DFT results

Crystal, Symmetry, System, Method, Remark, Result
α-GeTe, R3m, Mo on Ge's site, HSE, -, "nearest-neighbour Mo–Te distance, charge state +1 2.82 Å; displacement of Mo from the lattice site in charge state +1 0.31 Å; nearest-neighbour Mo–Te distance, charge state 0 2.85 Å; displacement of Mo from the lattice site in charge state 0 0.27 Å"
"m-ZrO₂ (011) slab in vacuum (P21/c, 8 cation layers)", -, 3 HCl adsorbed on each surface per 38 Å² cell, one-shot HSE06 on r2SCAN+rVV10 orbitals and geometries, not checked against measurements; sensitive to the arrangement of H; the k-mesh can miss a band edge, ionization energy averaged over both surfaces 7.90 eV; average electron affinity (EA) of the top and bottom surfaces 3.31 eV; computed energy band gap (counting any surface states) 4.59 eV
bixbyite diindium trioxide, Ia3̄, "vanadium atom occupying an indium lattice site, minimum-energy configuration at every charge state", DD-r2SCAN, not checked against measurements, (2+/+) charge transition level above the VBM 1.74 eV; pressure coefficient of ε(+2/+1) − EV -16 meV/GPa; pressure derivative of the (+2/+1) level depth below the conduction-band minimum 51 meV/GPa
HfO₂-on-GaAs heterostructure with (110) substrate orientation, -, Hf atom (bonded to 6 O at 1.95 to 2.58 Å; 5.7 Å into the amorphous HfO2 from the interface) in a stack, HSE, one small model of the interface, ground-state IAO charge of Hf 1.53 e
the reaction SiBrCH3* → CH3* + SiBr* on Si-terminated TaSi2(10-12), -, -, harmonic transition-state theory on RPBE//rev-vdW-DF2, "a lower path, on which other bonds change too, may exist", "log10 of the forward rate constant in s⁻¹ at 200 °C -1.8; log10 of the forward rate constant in s⁻¹ at 300 °C 0.7; log10 of the forward rate constant in s⁻¹ at 400 °C 2.5; 300 °C reverse rate constant per site at unit coverages, log10(k/s⁻¹) -0.4"
amorphous gallium zinc oxide with an atomic Ga:Zn ratio of 1:1, -, "O atom (bonded to 3 Ga at 1.86 to 1.93 Å), no defects, quench #2", r2SCAN with semicore states, such values missed their lab check; a learned potential made the glass, oxygen-17 quadrupolar coupling C_Q 5.28 MHz
wurtzite ZnO(0001) with a bridging hydroxyl coverage of 5.6 OH/nm², -, "reaction O-H* + O-GaEt2* → (O)2GaEt* + C2H6 (later ligand exchange; following O-H* + GaEt3 → O-GaEt2* + C2H6; the grafted Ga is bonded to one O and one OH of the surface), periodic surface cell, 1.08 nm²", transition-state theory on rev-vdW-DF2//r2SCAN+rVV10, r2SCAN+rVV10 missed its lab check on barriers; may be largely strain; the polar slab has an unscreened field, log10 of k in 1/s for the activated step at a temperature of 100 °C -2.6; log10 of k in 1/s for the activated step at a temperature of 200 °C 0.6; log10 of k in 1/s for the activated step at a temperature of 300 °C 2.7; log10 of k in 1/s for the activated step at a temperature of 400 °C 4.2
"In-Ga-Zn oxide (amorphous, 2:1:1 metal atomic ratio)", -, "O atom (bonded to 3 In and 1 Zn; 2.73 Å from the defect) at an O vacancy holding one H (charge +1; as H on metal; the missing O was bonded to 4 In; nearest metals In at 2.0 Å, In at 2.3 Å, In at 2.5 Å, In at 2.7 Å and In at 3.6 Å)", r²SCAN, "not checked against measurements; a learned potential made the glass; without the cell's charged background, about 0.2 eV higher per unit of positive charge; with the core hole its sign may differ", initial-state O 1s core-level binding energy shift relative to the O average in the defect-free film 0.64 eV; defect-induced initial-state shift in the O 1s binding energy of the same atom 0.38 eV
"In-Ga-Zn oxide (amorphous, 3:1:2 metal atomic ratio)", -, "Zn atom (bonded to 4 O; 3.57 Å from the defect) at an O vacancy holding one H (charge +1; as H on metal; the missing O was bonded to 3 In and 1 Ga; nearest metals In at 2.0 Å, In at 2.2 Å, In at 2.3 Å, Ga at 2.8 Å and Zn at 3.2 Å)", r²SCAN, such values missed their lab check; a learned potential made the glass, ⁶⁷Zn quadrupolar coupling constant C_Q -12.8 MHz; electric field gradient asymmetry parameter 0.80
second transition state in the aqueous cleavage of the Sn-O bond of Sn(OH)3-OSn(OH)3 (a cluster model of SnO2) by two HF, -, "3 further explicit waters, etchant at 1 mol/L, its parts already together, a path on which the metal first binds the new group; at this point: Sn-F forms and H transfer", B3LYP-D4/C-PCM, -, interatomic distance r(Sn-O) for the bond to the departing group 2.128 Å; imaginary frequency magnitude 64 cm⁻¹; incipient Sn–F bond length 3.023 Å; bond angle between the attacking and departing groups 73 deg
bare Ir(111), -, "surface Ir atom (bonded to 9 Ir, and to S of the adsorbate; 0.2 Å above the adsorbate-free surface's top heavy atom) beside intact adsorbed SF4, coverage 0.98 per nm²", PBEsol ΔSCF on r2SCAN+rVV10 geometries, "its lab check passed, but had no case like this; at best metastable, as a reacted form is lower", Fermi-referenced Ir 4f7/2 XPS binding energy calibrated to a single measured peak 60.77 eV; Ir 4f7/2 relative binding energy (substrate line set to zero) -0.03 eV
reaction P2* → 2 P* on Al-terminated Al₃Ta(110), -, -, harmonic transition-state theory on optB88-vdW//rev-vdW-DF2, "the same calculation in rev-vdW-DF2 missed its lab check on barriers; the barrier may be too low, as DFT didn't follow the whole path", "log10 of the forward rate constant in s⁻¹ at 200 °C 0.5; log10 of the forward rate constant in s⁻¹ at 300 °C 2.7; log10 of the forward rate constant in s⁻¹ at 400 °C 4.3; 300 °C reverse rate constant per site at unit coverages, log10(k/s⁻¹) 4.2"